First-principles data

HISS run on F on O's site in amorphous In-Ga-Zn oxide (In:Ga:Zn = 2:1:2), at an O site originally bonded to Ga at 1.80 Å, Zn at 1.96 Å, In at 2.10 Å (remark: a learned potential made the glass; not checked against measurements; one site in one model) finished: transition level below conduction band (+1/-1) = -0.53 eV
HSE run on an O vacancy in amorphous In-Zn oxide (In:Zn = 2:1), mean over sites (remark: a learned potential made the glass; not checked against measurements; the RPA puts such levels lower in energy; leaves out sites that trap nothing, so probably too deep for the whole film; some of its traps are shallow in r2SCAN, and may ionise in a larger cell) finished: transition level below conduction band (+2/0) = -0.53 eV, transition level below conduction band (+2/0, after any downhill hop at each charge) = -0.63 eV, transition level below conduction band (+2/0, with both charges kept at one site) = -0.35 eV